DFT results

When Au₃CsSe₂ (space group P3̄m1, no. 164) (on the lattice of CsAu3S2) is calculated with DFT (PBE) (remark: doubtful), the effective mass of electrons is 0.39 m_0. When C₄HfSi₃ (space group P3m1, no. 156) (at 1.5 GPa) is calculated with GFN1-xTB (tight binding) (remark: doubtful), the effective mass of electrons is 2.84 m_0. When a free-standing 2D crystal of AsSbSeTe₂ (+1.5% biaxial strain in its plane) is calculated with DFT (PBE), the mean NN distance is 2.918 Å, the thickness between the outermost atoms is 6.773 Å, the minimum first-shell distance around Sb is 2.988 Å and the d_max from Sb to its first coordination shell is 3.012 Å. We ran PBE+D3(BJ) on AlAsBrCu (space group R3m, no. 160) and found that its volume is 21 Å³/atom.